DFT results

[PBEsol] GaPSSe3 (space group P1), +1.5% biaxial (001) strain at constant perpendicular cell length: calculated electronic band gap = 1.4 eV
[HSE06] InSc3O6 (space group P-3m1): volume = 12 Å3/atom
[PBEsol] SrNi2Ga3 (space group P6/mmm): ρλ perpendicular to the c-axis = 10.16 10⁻¹⁶ Ω m², ρ0λ along c = 8.315 10⁻¹⁶ Ω m², Poisson's ratio (Hill) = 0.294, longitudinal sound speed in the polycrystalline material = 4.746 km s⁻¹, vt (polycrystal) = 2.565 km s⁻¹, elastic Debye temperature θD = 335.2 K
[PBEsol] CuNiRu (space group P3m1): min. optical phonon freq. at Γ (imag. as negative) = 115.0 1/cm